Computed values

formula	space group	system	method	remark	result	observed
P4S9	P21/c	-2% uniaxial strain along [100]	r²SCAN+D3(BJ)	-	longest S bond length in the first coordination shell 2.118 Å	-
Al2 Ru1	Cmcm	-	DFT-r2SCAN	-	enthalpy of formation -0.69 eV per atom	-
Mn1 Na3 O6 V2	P-1	-	PBE+U	-	highest spin moment of any atom 3.950 μ_B	-
CoNi	Pmma	-	DFT-PBEsol	-	longest Co bond length in the first coordination shell 2.470 Å	-
Bi1 Cs2 I6 In1	Fm-3m	-	LC-ωPBE	doubtful: the run may have ended in a false, metastable or unconverged electronic or spin state	computed lowest direct bandgap 6.679 eV	-
Cu1 Tl5	P4/mmm	-	BEEF-vdW	-	DOS within ~0.2 eV of E<sub>F</sub> 0.617 states/eV per atom	-
Ag6 Ge5 In2 Sn3 Sr4	Fmm2	-	PET-MAD-S 1.6 (machine-learned potential)	-	V/N 23.8 Å³/atom	-
Ag4Cd2SnGeS8	Pm	at 3 GPa	r²SCAN0	-	computed lowest direct bandgap 2.601 eV	-
W3NbAl2N2	P3m1	-	PET-MAD-S 1.6 (machine-learned potential)	-	min. optical phonon freq. at Γ (imag. as negative) 56.92 cm^-1	-
SnSe2	R-3m	on the lattice of ZrSe2	DFT (LDA)	-	second-order elastic constant C<sub>33</sub> 27.90 GPa; second-order elastic constant C<sub>44</sub> 8.12 GPa; Poisson's ratio (Voigt–Reuss–Hill average) 0.287	-
copper zinc tin sulfide	Ama2	-	v2-sregTM	-	DOS within ~0.4 eV of E<sub>F</sub> 0.293 states/eV per atom	-
scheelite-type NaO<sub>4</sub>I	I4<sub>1</sub>/a	biaxially strained by +0.5% in the (001) plane	DFT-PBEsol	-	static dielectric constant ε<sub>0</sub> 9.3	unstrained NaO4I (scheelite structure, I41/a): static permittivity 6.3 (polycrystal, 298 K)
Pt5CuP	P4/mmm	-	DFT-PBEsol	without LO-TO splitting	highest phonon wavenumber at q = 0 (without LO–TO splitting) 352 cm^-1	-
Ge1 Hf1 Ni1 Si1	P4/nmm	-	DFT-PBEsol	-	DOS within ~0.2 eV of E<sub>F</sub> 0.541 states/eV per atom	-
Cu5Pt3	P4/mmm	-	SevenNet-l3i5 (machine-learned potential)	-	min. optical phonon freq. at Γ (imag. as negative) 76.69 cm^-1	-
As1 P2 Sr1	P-1	-	GW (G₀W₀@r²SCAN)	-	computed E<sub>g</sub> 1.21 eV	-
Ga2 Pd1 Pt3 Y2	P3m1	-	DFT-r2SCAN	-	DOS within ~0.2 eV of E<sub>F</sub> 0.489 states/eV per atom	-
Bi2 Ca1 O6 Zr1	R3	-	DFT-HSE06	-	computed lowest direct bandgap 4.388 eV; median optical transition energy 7.425 eV	-
C<sub>10</sub>H<sub>8</sub>Cl<sub>2</sub>CuI<sub>2</sub>N<sub>2</sub>	P-1	+1% strain applied along the [100] axis	r²SCAN-L	-	computed E<sub>g</sub> 0.93 eV	-
NbRh5	Cmmm	-0.8% biaxial strain in the (010) plane	DFT-r2SCAN	-	longest Nb bond length in the first coordination shell 2.738 Å; perpendicular strain ε<sub>⊥</sub> along the (010) normal 0.767 %	-
Mo1 Nb1 W3	Fmm2	+2% strain applied along the [010] axis	DFT-r2SCAN	-	longest Mo bond length in the first coordination shell 2.793 Å; strain averaged over the two transverse directions -0.600 %	-
Cl2 Cr1 H4 O2	C2/m	magnetic ordering: UUD	DFT-r2SCAN	-	net magnetic moment μ 0.15 μ_B/atom	-
Ru4Rh2NiAl7	C2/m	at 6 GPa	SOGGA	-	DOS within ~0.4 eV of E<sub>F</sub> 0.329 states/eV per atom	-
C4H10N4O2	P21/c	-	r²SCAN+D3(BJ)	-	computed lowest direct bandgap 4.805 eV	-